PBEsol run on MnFe2Ni3 in P2/m, -2.25% biaxial strain in the (001) plane finished: magnetic moment = 1.34 μB per atom
PBEsol run on hafnium selenide HfSe2, nanosheet finished: theoretical band gap = 0.43 eV